crystal & space group & case & functional & frequency below which heat is carried (50%) [cm-1] & frequency below which heat is carried (90%) [cm-1] \\
\hline
orthorhombic Ba$_4$CoNbO$_8$ & No. 65 & at 300 K & r2SCAN+U & 50 & 181 \\
LuN & Fm-3m & at 600 K & r2SCAN meta-GGA & 118 & 366 \\
Ba2SrS3 & P-3m1 & at 300 K & r2SCAN+rVV10 & 42 & 105 \\
NiAl2O4 & P4122 & at 300 K & r2SCAN+U & 92 & 166 \\
α-beryllium dichloride & - & at 600 K & r2SCAN+rVV10 & 107 & 270 \\
tetragonal PtGaCrO$_6$ & No. 102 & at 600 K & r2SCAN meta-GGA & 83 & 161 \\
Cu2ZnO4 & I41/a & at 300 K & r2SCAN meta-GGA & 63 & 186 \\
ZrAl3-type Pd$_3$In & No. 139 & at 600 K & r2SCAN meta-GGA & 80 & 149 \\